Computed values

Calculations on trigonal WSn$_{2}$S$_{4}$Se$_{2}$ [P3m1] with HSE06+D3(BJ) (remark: doubtful: the gap is so narrow that the bands may be crossed or inverted) yield a calculated E$_{g}$^dir of 1.056 eV.
Calculations on tetragonal Pt$_{2}$HfGe$_{2}$ [I4/mmm] with SevenNet-l3i5 (machine-learned potential) (remark: doubtful: it relaxed to a cell whose proportions differ from the given one's by over 8%) yield a volume of 17.6 Å3/atom.
Calculations on cubic SrP$_{6}$ [Pm-3m] with r²SCAN yield a formation energy of 0.49 eV/atom.
Calculations on hexagonal V$_{4}$HfSiN$_{2}$ [P-6m2] with SevenNet-0 (machine-learned potential) (remark: without LO-TO splitting) yield a highest optical phonon frequency at Γ of 441 cm^-1.
Calculations on orthorhombic ordered In$_{0.2}$Ga$_{0.8}$P$_{0.4}$As$_{0.6}$ [Imm2] with PET-OMAD-S (machine-learned potential) yield a Hill shear modulus of 36.09 GPa, an E$_{VRH}$ of 91.72 GPa, a Poisson's ratio (Voigt–Reuss–Hill average) of 0.271, a theoretical Vickers hardness (H$_{v}$, empirical model) of 5.450 GPa, a longitudinal acoustic velocity (polycrystalline average) of 4.799 km/s and a transverse elastic wave velocity in the polycrystal of 2.691 km/s.
Calculations on tetragonal Ru$_{2}$PO$_{5}$ [I4$_{1}$/amd] with GGA-PBEsol yield a formation energy of -1.30 eV/atom.
With GGA-PBEsol, we obtain for rhombohedral SrZrNi$_{2}$Sb$_{2}$ [R3m] an average DOS within approximately ±0.2 eV of the Fermi level of 0.203 states/eV per atom.
Calculations on BaNi4InO7 [F-43m] (spins up-up-down-down) with AM05 yield a calculated bandgap energy of 0.00 eV.
With GGA-PBEsol, we obtain for trigonal Nb$_{5}$WC$_{3}$N$_{3}$ [P3m1] a volume of 10.8 Å3/atom.
With HSE, we obtain for tetragonal Eu$_{3}$MgPt$_{4}$ [P4/mmm] (remark: doubtful) an average DOS within approximately ±0.2 eV of the Fermi level of 0.308 states/eV per atom.
Calculations on cubic NiAuAgIn [F-43m] with MACE-MPA-0 (machine-learned potential) yield a minimum optical phonon frequency ω$_{min}$ at the Γ point (imaginary modes negative) of 89.59 cm^-1.
Calculations on BeCd5S4Te2 [P3m1] with r²SCAN yield a formation energy of -0.69 eV/atom.
Calculations on triclinic MnCoPd$_{2}$Ni$_{8}$ [P-1] with r²SCAN yield a magnetic moment per atom of 1.02 μ_B/atom.
Calculations on monoclinic AgGa$_{2}$S$_{3}$I [Cm] with GGA-PBEsol yield a calculated bandgap energy of 0.91 eV.
Calculations on monoclinic PdTeO$_{3}$ [P2$_{1}$/m] with LDA yield an electron effective mass of 0.72 mₑ.
With SCAN+rVV10, we obtain for ZnHgAs2P2 [P1] (C2 order with 67% unlike pairs) (remark: doubtful: so small a gap may close between the k-points) a calculated bandgap energy of 0.10 eV.